Calculated properties

1. α-cristobalite SiO2 cut along the (101) plane and hydroxylated to 4.9 Q³ Si–OH groups per nm², etch step (*O)SiF3 + HCl(g) + H2O(g) → *OH + H2O(g) + SiClF3(g) (HCl breaking the last Si-O back bond, with H2O as the proton's relay; once the site has reacted with 2 HF), A_cell = 1.63 nm²: r2SCAN+rVV10 d(O–H) of the new bond in the product 0.98 Å